| formula | case | functional | remark | result |
|---|---|---|---|---|
| Ag_1 on Au(100) | - | r²SCAN+rVV10 | - | nearest-neighbor Au distance at the saddle point of the minimum-barrier hop 2.63 Å; z$_{TS}$ − z$_{top}$(clean) for the lowest-barrier hop 2.07 Å; net atomic charge from Bader analysis at the saddle of the easiest hop 0.26 e; abs(m$_s$) of the adatom from Hirshfeld partitioning, saddle point of the lowest-barrier hop 0.00 μ_B |
| H-terminated Si(100)-(2×1) with one H per dimer atom | reaction Si-H* + Co(iPr-amd)2 → Si-Co(iPr-amd)* + HiPr-amd (ligand exchange on a hydrogen-ended surface; iPr-amd = N,N'-diisopropylacetamidinato), periodic surface cell, 1.18 nm² | RPBE//r²SCAN+rVV10 | not checked against measurements; crowded by its periodic images | forward reaction barrier from the adsorbed state 2.19 eV; reverse barrier from the adsorbed products 0.94 eV |
| the gas-phase dissociation BMe2(CH2Ph) → BMe2 + CH2Ph | - | B2GP-PLYP-D3(BJ)//ωB97X-D3(BJ) | not checked against measurements; spin-contaminated | ΔE$_{diss}$(0 K) 3.97 eV |
| free-standing (0001) film of hexagonal La$_2$O$_3$, space group P-3m1, 6 cation layers thick | indexed on a 3.9 × 3.9 × 6.1 Å cell, 2×2 cell, bare, doped with 1 Si for La and 1 N for O per 53 Å² cell, dopants in the outermost cation layer | PBEsol on r²SCAN+rVV10 geometries | not checked against measurements; includes a lasting rearrangement of the host | solution energy (taking up α-cristobalite and NH3 and giving off hexagonal La2O3 and H2O) 1.422 eV per Si; vacuum-level step change ΔΔE_vac (doped minus undoped, dopant side minus opposite side) -0.44 eV |